First-principles data

formula; system; functional; remark; lower bound on log10 of the ratio of uptake rates, Cu(111) to SiOCH, at 150 °C; lower bound on log10 of the ratio of uptake rates, Cu(111) to SiOCH, at 250 °C; lower bound on log10 of the ratio of uptake rates, Cu(111) to SiOCH, at 350 °C; upper limit of the log10 uptake-rate ratio Cu(111)/SiOCH at 150 °C; upper limit of the log10 uptake-rate ratio Cu(111)/SiOCH at 250 °C; upper limit of the log10 uptake-rate ratio Cu(111)/SiOCH at 350 °C
Cu(111) (bare) versus SiOCH, represented by methylated amorphous SiO2 with 2.8 Si–CH3 and 1.4 OH per nm²; "initial uptake of bis(ethylcyclopentadienyl)ruthenium after the inhibitor (diethylamino)trimethylsilane (100 Pa; a full layer wherever it stays), at 10 Pa precursor"; transition-state theory on rev-vdW-DF2//r2SCAN+rVV10 (no better than guessing on published processes); "this method missed its lab check on sticking probabilities; first steps on ideal surfaces, not a film's selectivity; one patch of a glass that a learned potential made; the limits are for a further step that takes 1 s or no time; the slab may have a lower form; this approach missed its lab check on selectivity; uptake on Cu(111) may be too high"; 21.1; 16.3; 13.6; 23.3; 18.1; 15.0